Cl at the Σ7 (111) twist grain boundary in fcc Cu, one solute atom per 1.16 nm² / DFT (r2SCAN) (remark: only its sign was checked against measurements) / Rice-Wang ΔW_sep per solute, no solute migration to a better surface site after cleavage (< 0 embrittling) -2.52 eV / change in work of separation per unit area (solute left in its as-cleaved position) -0.35 J/m2
interstitial O at the coincidence interface of B20 CoSi(001) with Ti(0001), one solute atom per 1.15 nm², matched at 6:15 surface cells, rotated by 0°, Ti strained by 3.4% and -0.5% / DFT (r2SCAN) (remark: this method missed its lab check; an idealized interface, with no sites tried inside the Ti; the partner has distorted; may not be fully relaxed; the host has moments that may be an artifact; the interface was relaxed in a higher electronic state; the conductor would break within itself first) / Δ(2γ_int) per solute atom in the Rice-Wang model, solute on the Ti fracture surface (negative = embrittling) -1.16 eV / Δ(2γ_int), solute on the Ti fracture surface -0.16 J/m2
Ta at the Σ5 (310)[001] symmetric tilt grain boundary in bcc Mo, one solute atom per 0.78 nm² / DFT-PBEsol (remark: only its sign in r2SCAN was checked against measurements) / Rice-Wang ΔW_sep per solute, no solute migration to a better surface site after cleavage (< 0 embrittling) 0.08 eV
interstitial O solute at the [11̄0] Σ11 (113) symmetric tilt grain boundary in C1 CoSi₂, solute coverage of one atom per 0.94 nm² / DFT (r2SCAN) (remark: not checked against measurements; the host has moments that may be an artifact; the fracture surfaces are metastable) / change in ideal work of separation per segregant atom, Rice-Wang thermodynamic model, segregant at its most favourable site on either fracture surface (negative if embrittling) -1.75 eV / Δ(2γ_int), solute at its most stable site on either fracture surface -0.30 J/m2 / free surface segregation energy E_seg (bulk CoSi₂ interstitial reference, solute in its lowest-energy site on either fracture surface, exothermic negative) -2.91 eV
Sn at the coincidence interface of Mo(110) with Ti-terminated TiN(111), one solute atom per 0.98 nm², matched at 14:13 surface cells, rotated by 0.8°, TiN strained by 0.2% and -2.7% / DFT (r2SCAN) (remark: this method missed its lab check; an idealized interface, with no sites tried inside the TiN) / Δ(2γ_int) per solute atom in the Rice-Wang model, solute on the Mo fracture surface (negative = embrittling) -1.64 eV / Δ(2γ_int), solute on the Mo fracture surface -0.27 J/m2
Ni-site Al at the (011) twin boundary in NiSi (MnP structure type), solute coverage of one atom per 0.66 nm² / DFT (r2SCAN) (remark: not checked against measurements) / change in ideal work of separation per segregant atom, Rice-Wang thermodynamic model, segregant at its most favourable site on either fracture surface (negative if embrittling) -0.75 eV / Δ(2γ_int), solute at its most stable site on either fracture surface -0.18 J/m2 / solute segregation energy to the free surface of NiSi, substitutional bulk reference, most favourable site on either fracture surface (negative favours segregation) -1.44 eV
Ru-substituting P at the [001] symmetric tilt Σ5 (310) grain boundary in CsCl-type RuAl, solute coverage of one atom per 0.84 nm² / RPBE (remark: not checked against measurements) / change in ideal work of separation per segregant atom, Rice-Wang thermodynamic model, segregant at its most favourable site on either fracture surface (negative if embrittling) -1.54 eV
Sc at the (11-21)[1-100] symmetric tilt grain boundary in hcp Ru, one solute atom per 0.84 nm² / DFT (r2SCAN) (remark: only its sign was checked against measurements; the host has moments that may be an artifact) / Rice-Wang ΔW_sep per solute, no solute migration to a better surface site after cleavage (< 0 embrittling) -1.08 eV / change in work of separation per unit area (solute left in its as-cleaved position) -0.21 J/m2
Al-substituting P at the [001] symmetric tilt Σ5 (310) grain boundary in CsCl-type NiAl, solute coverage of one atom per 0.78 nm² / RPBE (remark: not checked against measurements) / change in ideal work of separation per segregant atom, Rice-Wang thermodynamic model, segregant at its most favourable site on either fracture surface (negative if embrittling) -0.65 eV
O at the coherent interface of Ir(111) with Ru(0001), one solute atom per 0.77 nm², matched at 1:1 surface cells, rotated by 0°, Ru strained by 0.5% and 0.5% / DFT (r2SCAN) (remark: this method missed its lab check; an idealized interface, with no sites tried inside the Ru; the conductor would break within itself first) / Δ(2γ_int) per solute atom in the Rice-Wang model, solute on the Ir fracture surface (negative = embrittling) -3.03 eV / Δ(2γ_int), solute on the Ir fracture surface -0.63 J/m2
nickel atom in place of aluminum at the Σ5 [001](210) symmetric tilt grain boundary in L12 Al₃Sc, solute coverage of one atom per 1.12 nm² / RPBE (remark: not checked against measurements) / Rice-Wang ΔW_sep per solute, no solute migration to a better surface site after cleavage (< 0 embrittling) 1.11 eV
Al_Ni at the Σ11 (113)[11̄0] symmetric tilt grain boundary in CaF2-type NiSi₂, solute coverage of one atom per 0.72 nm² / DFT-PBEsol (remark: not checked against measurements) / Rice-Wang ΔW_sep per solute, no solute migration to a better surface site after cleavage (< 0 embrittling) -1.34 eV
Si dopant at the coincidence-site-lattice interface between Ir(111) and two stacked graphene sheets, 1 solute per 0.83 nm², 13:16 surface-cell coincidence, twist 13.9°, graphene strain -0.5% and -0.5% / RPBE+D4 (remark: the same calculation in r2SCAN missed its lab check; an idealized interface, with no sites tried inside the graphene) / Rice-Wang strengthening energy per solute atom (negative if embrittling) with the solute on the graphene fracture surface 5.53 eV
Ti at the Σ5 (001) twist grain boundary in fcc Rh, solute coverage of one atom per 0.72 nm² / DFT-PBEsol (remark: only its sign in r2SCAN was checked against measurements) / change in ideal work of separation per segregant atom, Rice-Wang thermodynamic model, segregant at its most favourable site on either fracture surface (negative if embrittling) -0.17 eV
V at the Cu(111)/β-Si₃N₄(0001) coincidence interface, A = 0.50 nm² per solute, coincidence lattice of 9:1 surface meshes, azimuthal rotation 0°, Si₃N₄ strained by -0.3% and -0.3% / RPBE (remark: the same calculation in r2SCAN missed its lab check; an idealized interface, with no sites tried inside the Si3N4; the fracture surfaces are metastable; the conductor would break within itself first) / Δ(2γ_int) per solute atom in the Rice-Wang model, solute on the Cu fracture surface (negative = embrittling) 0.84 eV
Th at the Σ9 (114)[1-10] symmetric tilt grain boundary in fcc Ir, one solute atom per 1.25 nm² / RPBE (remark: only its sign in r2SCAN was checked against measurements; the parted cell's thin grains changed as it relaxed) / Rice-Wang ΔW_sep per solute, no solute migration to a better surface site after cleavage (< 0 embrittling) -0.91 eV